Calculated properties

- crystalline InGaZnO4 (R3m) at a substitutional Ti doping level of 3.1×10²¹/cm³ (Zn-site fraction 25%), host crystal with unmixed Ga and Zn layers at its undoped r2SCAN lattice constants, regularly spaced neutral dopants on sites with mirror symmetry only, without spin-orbit effects: LAK on r2SCAN geometries (remark: not checked against measurements; another form is close in energy, and other methods may prefer it) CBM shift upon doping, with host-core alignment 0.033 eV, unfolded spectral weight of the conduction band minimum 97 %, Ti contribution to the conduction band minimum 1.2 %, minority-spin CBM minus majority-spin CBM 0.022 eV
- AlP:Ge (F-43m, [Ge] = 1.5×10²¹ cm⁻³, 6.25% of the P sublattice), periodically doped with neutral impurities, r2SCAN cell parameters from before doping, excluding SOC: DFT-r2SCAN (remark: not checked against measurements; its carriers are neither clearly free nor bound) CBM shift upon doping, with host-core alignment 0.075 eV, unfolded spectral weight of the conduction band minimum 99 %, Ge contribution to the conduction band minimum 2.4 %
- 2H-WS2 (space group P63/mmc) with Fe replacing 4.17% of the W atoms (7.7×10²⁰ cm⁻³), layered bulk, periodic neutral impurities, cell held at the host r2SCAN+rVV10 lattice, point group -6m2 at the dopant, SOC neglected: TASK on r2SCAN+rVV10 geometries (remark: not checked against measurements; another form is close in energy, and other methods may prefer it) CBM shift upon doping, with host-core alignment 0.045 eV, unfolded spectral weight of the conduction band minimum 86 %, Fe contribution to the conduction band minimum 9.4 %, minority-spin CBM minus majority-spin CBM -0.111 eV
- diamond-cubic Si (Fd-3m) with 3.12% of its atoms replaced by V (1.5×10²¹ cm⁻³), periodically doped with neutral impurities, r2SCAN cell parameters from before doping, excluding SOC: HSE06 on r2SCAN geometries (remark: not checked against measurements; its carriers are neither clearly free nor bound) CBM shift upon doping, with host-core alignment 0.088 eV, unfolded spectral weight of the conduction band minimum 67 %, V contribution to the conduction band minimum 16 %
- crystalline InGaZnO4 (R3m) at a substitutional I doping level of 1.4×10²¹/cm³ (O-site fraction 2.78%), Ga and Zn separated into different layers, periodic neutral dopants, 1Ga+3Zn neighbor site, undoped r2SCAN lattice parameters, w/o SOC: HSE06 on r2SCAN geometries (remark: not checked against measurements) CBM shift upon doping, with host-core alignment -0.150 eV, unfolded spectral weight of the conduction band minimum 94 %, I contribution to the conduction band minimum 1.3 %
- 4H-SiC:O (P63mc, [O] = 3.0×10²¹ cm⁻³, 6.25% of Si sites), periodically repeated neutral dopants, k site coordinated by 4 C, r2SCAN lattice constants of the pristine host, site symmetry m, no SOC: LAK on r2SCAN geometries (remark: not checked against measurements; the structure may be peculiar to so small a cell; another form is close in energy, and other methods may prefer it) CBM shift upon doping, with host-core alignment 0.268 eV, unfolded spectral weight of the conduction band minimum 82 %, O contribution to the conduction band minimum 2.0 %
- Zn2SnO4 (P4122) with W at 3.1×10²¹ cm⁻³ on 12.5% of Zn sites, periodic neutral impurity centers of point group 2, first coordination shell of 6 O, pristine r2SCAN lattice vectors, non-SOC calculation: DFT-r2SCAN (remark: not checked against measurements) CBM shift upon doping, with host-core alignment -0.123 eV, unfolded spectral weight of the conduction band minimum 84 %, W contribution to the conduction band minimum 8.2 %, minority-spin CBM minus majority-spin CBM 0.140 eV
- cubic BN (F-43m) with a 1.56% Mg fraction on the B sublattice (1.3×10²¹ cm⁻³), periodically doped with neutral impurities, r2SCAN cell parameters from before doping, excluding SOC: DFT-r2SCAN (remark: not checked against measurements; its carriers are neither clearly free nor bound) CBM shift upon doping, with host-core alignment 0.020 eV, unfolded spectral weight of the conduction band minimum 98 %, Mg contribution to the conduction band minimum 1.1 %, minority-spin CBM minus majority-spin CBM 0.005 eV
- cubic BN (F-43m) with a 6.25% Ge fraction on the N sublattice (5.3×10²¹ cm⁻³), periodically repeated neutral impurity with -43m point symmetry, at the pure host's r2SCAN lattice constants, SOC not included: TASK on r2SCAN geometries (remark: not checked against measurements; another form is close in energy, and other methods may prefer it; its carriers are neither clearly free nor bound) CBM shift upon doping, with host-core alignment 0.085 eV, unfolded spectral weight of the conduction band minimum 93 %, Ge contribution to the conduction band minimum 7.9 %, minority-spin CBM minus majority-spin CBM 0.069 eV